Cu3TaZn2 (No. 123); r²SCAN; DOS near EF (about ±0.4 eV) 0.392 states/eV per atom
chalcopyrite ZnSnP2 (I-42d), Rh substituting for Zn, 1 in 10; GGA-PBEsol; energy of substitution 0.9 eV
Ca3La2 (No. 166), neutral hydrogen in an interstitial position (H_i), 35-atom simulation cell; TM; DOS near EF (about ±0.4 eV) 1.330 states/eV per atom
AsN2S2Y6 (No. 12), (110) surface plane, d_slab = 10.6 Å; GGA-PBEsol; γ_surf 1.2 J m⁻²